First-principles data

tetragonal Sc2GeTe4 (I-4m2), (100)-oriented surface, film thickness 8.7 Å by r2SCAN -> conduction band minimum below the vacuum level 4.1 eV
BaScAuSe3 (P21/m), (010) surface, 4.1 Å film by TASK -> conduction band minimum below the vacuum level 2.8 eV
CaSnO3 (Cmcm), (110) surface, 6.0 Å film by LDA -> conduction band minimum below the vacuum level 3.7 eV
orthorhombic stannous sulfide (Cmc21), two-dimensional (2D) nanosheet, 2 layers thick by r2SCAN -> conduction band minimum below the vacuum level 3.2 eV [experiment: SnS (Pnma): electron affinity 3.65 eV (single crystal, 300 K, XPS and IPES)]